Calculated properties

Calculations on Pm-3m HoMg(100) on P-6m2 TaN(10-11) with r2SCAN+rVV10 yield a separation work of 3.51 J/m^2, a shortest distance across the interface of 2.51 angstrom and a V_CPD of -1.25 eV.
Calculations on Pm-3m YAg(100) with a Cmc21 WP2(010) overlayer with r2SCAN+rVV10 yield a separation work of 3.14 J/m^2, a shortest distance across the interface of 2.61 angstrom and a V_CPD of 1.75 eV.
Calculations on F-43m AlAs(100) on C2/m Al2O3(100) with r2SCAN+rVV10 yield a separation work of 0.758 J/m^2, a shortest distance across the interface of 1.88 angstrom and an interface dipole (ID) of 1.64 eV.
Calculations on P42/mnm MgH2(100) on Fd-3m Ge(100) with r2SCAN+rVV10 yield a separation work of 1.08 J/m^2, a shortest distance across the interface of 1.57 angstrom and an interface dipole (ID) of -0.493 eV.